According to r2SCAN meta-GGA, monoclinic Ir-Zn compound Ir2Zn (Cm) has an elastic shear modulus of 118 GPa, a tensile modulus of 310 GPa, a Poisson's ratio of 0.31, a theoretical density of 17.8 g/cm^3, a bulk modulus of 273 GPa and a universal anisotropic index of 0.28. According to r2SCAN meta-GGA, triclinic bismuth copper molybdenum oxide (BiCuMo2O8) (P1) has an elastic shear modulus of 41.9 GPa, a tensile modulus of 108 GPa, a Poisson's ratio of 0.29, a theoretical density of 6.25 g/cm^3, a bulk modulus of 75.7 GPa and a universal anisotropic index of 1.6. At the r2SCAN meta-GGA level, antiperovskite InNNi3 shows an elastic shear modulus of 72.3 GPa, a tensile modulus of 194 GPa, a Poisson's ratio of 0.34, a theoretical density of 8.96 g/cm^3, a bulk modulus of 203 GPa and a universal anisotropic index of 0.12. At the r2SCAN meta-GGA level, La6Ir2O (P21/c) shows an elastic shear modulus of 19.5 GPa, a tensile modulus of 52.2 GPa, a Poisson's ratio of 0.34, a theoretical density of 8.21 g/cm^3, a bulk modulus of 53.0 GPa and a universal anisotropic index of 0.20.